First-principles data

A Ta atom (bonded to 5 Cl, and to Ge of the surface) of intact adsorbed TaCl5 on clean Ge(100)-p(2×2) surface with asymmetric dimers (coverage 0.78 per nm²) was studied in r2SCAN ΔSCF on r2SCAN+rVV10 geometries (remark: its lab check passed, but had no case like this; its calibration, in a metal, may not carry over; less sure, as electrons probably drifted into a level that the hole pulls down; less sure for a transition metal in a compound), where its Ta 4f7/2 binding energy (referenced to the vacuum level of the adsorbate-free surface, calibrated to one measured line) equals 30.63 eV.
Within ωB97M-V//r2SCAN+rVV10, the ligand transfer F* + TiCl4 → Cl* + TiFCl3, which hands Cl to a top Sc atom (originally bonded to 5 F) on ScF₃(100) at its fivefold site (1.62 nm² cell) (remark: r2SCAN+rVV10 missed its lab check on barriers; a higher saddle may lie on the way; a lower path may exist) is found to have a barrier height measured from the adsorbed state of 0.79 eV, a transition-state energy relative to the separated reactants of -0.99 eV and a transition-state energy relative to the adsorbed products of 0.02 eV.
Within DFT-r2SCAN, an iron dopant on a titanium site in titanium disilicide (#63) is found to have a Fe Bader charge of 0.27 e, a local magnetic moment on Fe of 2.39 μB, a defect relaxation volume of -2.7 Å³ and a closest Fe-Si contact of 2.52 angstrom.
An O atom (bonded to 4 Zn; 2.93 Å from the defect) at an O vacancy (charge +2; the missing O was bonded to 4 Zn; nearest metals Zn at 1.9 Å, Zn at 1.9 Å, Zn at 2.1 Å, Zn at 2.3 Å and Zn at 3.4 Å) in In-Zn-O in the amorphous phase (In:Zn at. ratio 1:5) was studied in LAK on r2SCAN geometries (remark: such values missed their lab check; a learned potential made the glass; includes a lasting rearrangement of the glass), where its ¹⁷O quadrupole coupling C_Q (eQV_zz/h) equals 1.36 MHz.
Within r2SCAN ΔSCF, a chlorine dopant on a carbon site in 4H-carborundum (#186) (4H polytype, charge +1, on the C site with 4 Si at 1.88 to 1.90 Å, atom: C with 4 Si at 1.82 to 1.91 Å, 3.1 Å from the defect) (remark: such values missed their lab check; the ground state's spin is unsure) is found to have a C 1s core-level shift relative to the same site in the perfect crystal of 0.76 eV, a C 1s BE shift referenced to the mean over C sites in the pristine host of 0.73 eV, an initial-state contribution to the C 1s core-level shift relative to the same site in the perfect crystal of 0.80 eV and a ΔEB(C 1s) due to final-state effects (vs. the same site in the pristine host) of -0.04 eV.
The reaction N2H4(g) → NH2* + NH2* (dissociative adsorption; NH2 goes to the Al adatom and NH2 to the N rest atom) at an adatom and the nearest rest atom (bare Al and bare N) on bare AlN(0001̄)-2×2 surface with Al adatoms (1.00 nm² cell) was studied in RPBE//r2SCAN+rVV10 (remark: r2SCAN+rVV10 missed its lab check on barriers), where its ΔE‡ (from the adsorbed state) equals 1.17 eV, its transition-state energy relative to the separated reactants equals -0.37 eV and its reverse barrier equals 2.14 eV.
Within PBEsol ΔSCF on HSE06 geometries, an O atom (bonded to 2 Hf at 1.93 to 1.96 Å with an angle of 151°; 4.8 Å from the defect's centre; 4.7 Å into the amorphous HfO2 from the interface) at an O vacancy (charge 0; 0.5 Å into the amorphous HfO2 from the interface) in a stack of amorphous HfO2 on amorphous Al2O3 (remark: atoms' shifts narrowly missed their lab check; one small model of the interface) is found to have a ΔEB(O 1s) relative to the same atom in the defect-free system of 0.13 eV, an initial-state part of the defect-induced O 1s BE shift (same atom, with vs. without the defect) of 0.10 eV and a final-state (screening) contribution to the O 1s binding energy shift relative to the same atom in the defect-free structure of 0.03 eV.
Within r2SCAN+rVV10, sphalerite-type ZnS with Mg occupying 50% of the cation sublattice (stress-free, one quasi-random Zn24Mg24S48 cell) is found to have a mean qB(Zn) of 0.97 e, a mean qB(Mg) of 1.67 e and a mean qB(S) of -1.32 e.
An N atom (in C8H19N2OW; bonded to C and W) of the adsorbed product of the step O-W(NtBu)2(NMe2)* + H2O → O-W(NtBu)2(OH)* + HNMe2 (earlier: W(NtBu)2(NMe2)2 binds at O-H and loses NMe2 as HNMe2) on amorphous InGaZnO4 with 6.9 OH per nm² (coverage 0.86 per nm²) was studied in r2SCAN ΔSCF on r2SCAN+rVV10 geometries (remark: its lab check passed, but had no case like this; one small patch, and a learned potential made the glass; the surface is metastable, as it has a lower form; the product may have lower forms), where its N 1s binding energy (referenced to the vacuum level of the adsorbate-free surface, calibrated to one measured line) equals 402.37 eV.
AlH₃(N(CH₃)₃) adsorbed on Al/Ni-terminated NiAl(110) precovered with 3.2 PF₃ per nm² (0.94 nm² cell) was studied in rev-vdW-DF2, where its Bader charge on the adsorbate (net) equals 0.36 e, its ΔWF on adsorption equals -1.75 eV and its highest adsorbate normal-mode frequency (harmonic approximation) equals 3097 cm^-1.
An O atom (neighbours Ga at 1.91 Å (which has 3 O), Ga at 2.06 Å (6 O), In at 2.16 Å (4 O), In at 2.29 Å (6 O); 3.27 Å from the defect) at an O vacancy holding one H (charge -1; as H on metal; the missing O was bonded to 1 In, 2 Ga and 1 Zn; nearest metals Ga at 1.8 Å, In at 1.9 Å, Ga at 2.3 Å, Zn at 2.3 Å and Ga at 3.5 Å) in amorphous In-Ga-Zn oxide (In:Ga:Zn = 3:2:1) was studied in HSE06 ΔSCF on r2SCAN geometries (remark: not checked against measurements; a learned potential made the glass; metals trap two of the electrons, and in HSE06 such forms are almost never as stable as charge +1; without the cell's charged background, about 0.2 eV higher per unit of positive charge), where its ΔEB(O 1s) with respect to the pristine-film O average equals 0.12 eV.
Si₃Ge (space group P-4m2) in which V replaces 6.25% of the Ge atoms (7.5×10²⁰ cm⁻³) (ordered alloy, periodic array of neutral dopants, at the undoped r2SCAN lattice, no spin-orbit coupling) was studied in DFT-r2SCAN (remark: not checked against measurements), where its computed intrinsic band gap of the host material equals 0.553 eV.